KCdCoCl₅ (C2/c) was studied in r2SCAN+U+rVV10, where its minimum Co–Cl interatomic distance equals 2.27 Å, its minimum Cd–Cl interatomic distance equals 2.50 Å and its minimum K–Cl interatomic distance equals 3.06 Å.
Sc5Mg2NiPd2 (P4/mbm) was studied in r2SCAN, where its minimum Sc–Pd interatomic distance equals 2.68 Å, its minimum Sc–Ni interatomic distance equals 2.74 Å and its minimum Mg–Pd interatomic distance equals 2.97 Å.
Within r2SCAN, LaMg₆Zn₂ (P4/mmm) is found to have a distance between nearest zinc atoms of 2.42 Å, a minimum Mg–Zn interatomic distance of 2.75 Å, a distance between nearest magnesium atoms of 3.14 Å and a minimum La–Zn interatomic distance of 3.43 Å.
Ac3NiAl2O9 (P-3m1) was studied in r2SCAN+U, where its minimum Al–O interatomic distance equals 1.91 Å, its minimum Ni–O interatomic distance equals 1.99 Å and its minimum Ac–O interatomic distance equals 2.71 Å.
Within r2SCAN+rVV10, Sn3PoS8 (R-3m) is found to have a minimum Sn–S interatomic distance of 2.58 Å and a minimum Po–S interatomic distance of 2.71 Å.
Li₄VCl₆F (R3m) was studied in r2SCAN+U, where its minimum Li–F interatomic distance equals 1.87 Å, its minimum Li–Cl interatomic distance equals 2.37 Å and its minimum V–Cl interatomic distance equals 2.39 Å.
SrMg₁₀Ag₂ (Fmmm) was studied in r2SCAN, where its minimum Mg–Ag interatomic distance equals 2.87 Å, its distance between nearest magnesium atoms equals 2.88 Å and its minimum Sr–Mg interatomic distance equals 3.59 Å.
Zr3Co6Ga2 (Im-3m) was studied in r2SCAN, where its minimum Co–Ga interatomic distance equals 2.42 Å and its minimum Zr–Co interatomic distance equals 2.67 Å.